Computed values

WC predicts that ordered BaPdSe₀.₅S₁.₅ (Pm) has an atomic volume of 25.8 Å^3/atom.
HSE12s predicts that the (0001) surface of Ti3W4 (R-3m) (19.0 Å film) (remark: doubtful: it includes the strain energy of another functional's geometry) has a surface energy of 3.48 J/m².
DFT-PBEsol gives the (010) surface plane of Sr₆SeTe₅ (C2/m) (6.9 Å thick film) a surface energy of 0.66 J/m².
HSE12s gives the (001) surface plane of PtIr₂ (Cmcm) (9.6 Å thick film) a calculated energy gap of 0.00 eV.
DFT-PBEsol predicts that a gallium atom occupying a selenium lattice site (Ga_Se) in EuSeO₃Cl (Pnma) (1-in-4 replacement) has a substitution energy E_sub of 0.21 eV.
optPBE-vdW predicts that a (010)-cut slab of Ga (gallium) (ca. 12 Å thick) has a workfunction of 4.43 eV.
hybrid DFT (HSE06) predicts that Ba2Mg2PbGe (Imma) has an average DOS within approximately ±0.4 eV of the Fermi level of 0.096 states/eV per atom and an energy of mixing ΔE_mix (reference states: BaMgPb and BaMgGe, both in space group P4/nmm) of 15.92 meV per atom.
r²SCAN+SOC predicts that a magnesium atom occupying a scandium lattice site (Mg_Sc) (next to 12 Al, 3 La and 1 Sc) in Al₈Sc₃La (Cm) (1-in-9 replacement) has a substitution energy E_sub of 1.14 eV.
DFT-PBEsol gives SrPdZnSn2 (P4/nmm) a heat of formation of -0.59 eV atom⁻¹.
HISS gives the (010) surface plane of HgK₂Te₂ (C2/m) (7.0 Å thick film) (remark: doubtful: it includes the strain energy of another functional's geometry) a surface energy of 0.11 J/m².
PET-OMAD-S (machine-learned potential) gives a selenium atom occupying an arsenic lattice site (Se_As) in InB₂P₂As (P3m1) (1-in-4 replacement) a substitution energy E_sub of 0.85 eV.
DFT (r2SCAN) predicts that a lead atom occupying an indium lattice site (Pb_In) in In₂RaP₂ (P6₃/mmc) (1-in-12 replacement) (remark: doubtful) has a net spin magnetisation per cell of 0.337 μ_B and a highest spin magnetic moment among all atomic sites of 0.047 μ_B.
LDA+U gives CoFCl (P2₁/m) a total magnetic moment per atom of 1.00 μB per atom.
SOGGA gives a neutral rubidium-site vacancy (V_Rb) in KRb₂OCl (Cmcm) (30-atom supercell) a net spin magnetisation per cell of 1 μ_B and a highest spin magnetic moment among all atomic sites of 0.209 μ_B.
MACE-MPA-0 (machine-learned potential) predicts that CoPtNi3 (I4mm) (remark: without LO-TO splitting) has a top zone-centre optical mode of 246 1/cm.
vdW-DF-C09 predicts that a neutral selenium-site vacancy (V_Se) in ordered CrS₁.₅Se₀.₅ (P3m1) (24-atom cell, chemical potentials of the pure elements) (remark: doubtful: it includes the strain energy of another functional's geometry) has a formation enthalpy of 2.27 eV.